Computed values

AuCuSn2 (Pnnm) was studied in GGA-PBEsol, where its formation energy from the elements equals -0.14 eV atom⁻¹.
Sr2ZrRuO6 (C2/m) was studied in LDA (remark: doubtful), where its formation energy from the elements equals -3.04 eV atom⁻¹.